First-principles data

Compound  Space group  System  Method  Remark  Result
hafnium niobium telluride (HfNbTe4)  P-3m1  -  r²SCAN  -  density of states within about 0.4 eV of the Fermi level 0.435 states/eV per atom
Mn5PtNi6 intermetallic  Pmmm  point defect V_{Ni}[0] (next to 8 Mn and 4 Ni), 24-atom cell  r²SCAN  doubtful: it relaxed to a cell whose proportions differ from the given one's by over 8%  density of states within about 0.4 eV of the Fermi level 0.622 states/eV per atom; spin polarisation near the Fermi level -45.60 %; net spin moment of the cell 46.19 μB; largest spin moment on one atom 3.829 μB
Ba3LaO4  P-1  N substituting for O (next to 4 Ba and 2 La), 1 in 16  GGA-PBEsol  -  density of states within about 0.4 eV of the Fermi level 0.198 states/eV per atom
Ca6PdAu5  Cmmm  -  r²SCAN  -  density of states within about 0.4 eV of the Fermi level 0.547 states/eV per atom
SrAl12 intermetallic  C2/m  point defect Ge_{Al} (site 3 of 3), 1 in 24  r2SCAN+SOC  -  density of states within about 0.4 eV of the Fermi level 0.391 states/eV per atom
ScHfPd4Pt2 intermetallic  P-4m2  -  MS0  -  density of states within about 0.4 eV of the Fermi level 0.495 states/eV per atom
MoPtNi2  Pnma  -  HSEsol  -  density of states within about 0.4 eV of the Fermi level 0.514 states/eV per atom
iridium sulfide (Ir3S8)  R-3  point defect As_{S} (3-fold site), 1 in 24  LDA  -  density of states within about 0.4 eV of the Fermi level 0.239 states/eV per atom
V4AuSiC2  P-6m2  neutral vanadium antisite on the gold site, 32-atom cell  rMS-RPBEl  -  density of states within about 0.4 eV of the Fermi level 0.681 states/eV per atom
yttrium manganese germanide (YMnGe)  Pnma  point defect V_{Mn}[0], 24-atom cell  GGA-PBEsol  -  density of states within about 0.4 eV of the Fermi level 0.767 states/eV per atom; spin polarisation near the Fermi level -6.06 %; net spin moment of the cell 3.195 μB; largest spin moment on one atom 3.131 μB
Bi2Te3-type indium sesquitelluride  -  -  r2SCAN+rVV10  -  density of states within about 0.4 eV of the Fermi level 0.290 states/eV per atom
copper manganese selenide (Cu4MnSe4)  I-42m  point defect V_{Mn}[0], 36-atom cell  r²SCAN  -  density of states within about 0.4 eV of the Fermi level 0.566 states/eV per atom; spin polarisation near the Fermi level 25.69 %; net spin moment of the cell 9.879 μB; largest spin moment on one atom 3.929 μB
titanium rhodium nitride (Ti2RhN)  R-3m  point defect P_{N}, 1 in 7  r2SCAN+SOC  -  density of states within about 0.4 eV of the Fermi level 0.661 states/eV per atom
Nb2WSiGe  Pmc2_1  -  GGA-PBEsol  -  density of states within about 0.4 eV of the Fermi level 0.600 states/eV per atom; shear modulus (Hill average) 117.7 GPa; Young's modulus (Hill average) 299.1 GPa; highest zone-centre vibration of the computed cell 422.6 cm⁻¹; energy of mixing from Nb2WSi2 and Nb2WGe2 in the P4/mbm structure 0.447 meV/atom; Poisson's ratio (Hill average) 0.270
MoPt9In2 intermetallic  P4/mmm  -  GGA-PBEsol  -  density of states within about 0.4 eV of the Fermi level 0.619 states/eV per atom
strontium platinum copper arsenide (SrPtCuAs2)  P4/nmm  -  TM  -  density of states within about 0.4 eV of the Fermi level 0.286 states/eV per atom
MgHf12In3 intermetallic  P4/mmm  -  HSE  -  density of states within about 0.4 eV of the Fermi level 0.685 states/eV per atom
TiMnGa4 intermetallic  P4/mmm  point defect Nb_{Ti}, 1 in 4  HSE  -  density of states within about 0.4 eV of the Fermi level 0.186 states/eV per atom
hafnium zirconium nitride (Hf3Zr4N7)  C2/m  point defect C_{i}[0], 42-atom cell  HSE  -  density of states within about 0.4 eV of the Fermi level 0.253 states/eV per atom
zirconium titanium niobium nitride (Zr2TiNb2N5)  I4mm  point defect O_{N} (next to 2 Nb and 4 Zr), 1 in 25  HSE  -  density of states within about 0.4 eV of the Fermi level 0.259 states/eV per atom
pyrochlore Y2V2O7  -  point defect Pd_{V}, 1 in 8  GGA-PBEsol  -  density of states within about 0.4 eV of the Fermi level 0.419 states/eV per atom; spin polarisation near the Fermi level 73.40 %; net spin moment of the cell 6.267 μB; largest spin moment on one atom 0.822 μB
scandium ruthenium germanide (ScRu2Ge2)  I4/mmm  point defect Ge_{i}[0], 25-atom cell  SG4  -  density of states within about 0.4 eV of the Fermi level 0.500 states/eV per atom
CoNi2InSb  P-6m2  -  GGA-PBEsol  -  density of states within about 0.4 eV of the Fermi level 0.827 states/eV per atom
Mn3TeO8  P2  -  GGA-PBEsol  -  density of states within about 0.4 eV of the Fermi level 0.311 states/eV per atom; spin polarisation near the Fermi level -1.52 %; largest spin moment on one atom 2.688 μB